{"compound": "tetragonal CuGaSe2(110) covered by β-ZrMo2O8(001)", "method": "r²SCAN+rVV10 with HSE06 band edges", "valence band offset Ev(ZrMo2O8) − Ev(CuGaSe2) [eV]": -3.55, "conduction band offset Ec(ZrMo2O8) − Ec(CuGaSe2) [eV]": -0.579}
{"compound": "I-42m Cu2ZnGeS4(001) on R-3 BaSnF6(10-10)", "method": "r²SCAN+rVV10", "W_sep [J/m2]": 0.292, "shortest nearest-neighbor distance across the interface [Å]": 2.30, "interfacial dipole energy [eV]": 0.296}
{"compound": "α-Al(111) grown on monoclinic As2Se3(010)", "method": "r²SCAN+rVV10", "remark": "this method failed a lab check: work of separation", "W_sep [J/m2]": 0.477}
{"compound": "P42/mnm MoO2(101) on Fm-3m HfO2(110), fit 2", "method": "r²SCAN+rVV10 with HSE06 band edges", "remark": "this method failed a lab check: a barrier's change between two metals on one substrate", "Ec − EF at the interface [eV]": 1.70, "EF − Ev at the interface [eV]": 3.73}